r2SCAN+rVV10 gives lone yttrium atom on a free-standing one-layer 1H-WS2 membrane with one missing S atom in the top face (at the top of the penetration barrier) a height above the mid-plane of the sheet of -0.60 Å, a QB(Y) of 1.56 e, a m_Hirshfeld(Y) of 0.19 μB, a total magnetisation of 1 μB, a minimum Y–S distance of 2.41 Å and a minimum Y–W distance of 2.56 Å. r2SCAN+rVV10 predicts that one V atom on a free-standing octahedral (1T) ZrS2 monolayer missing one S atom from its upper face (at the top of the penetration barrier) has a height above the mid-plane of the sheet of 0.04 Å, a QB(V) of 1.09 e, a m_Hirshfeld(V) of 2.16 μB, a total magnetisation of 3 μB, a minimum V–S distance of 2.37 Å and a minimum V–Zr distance of 2.79 Å.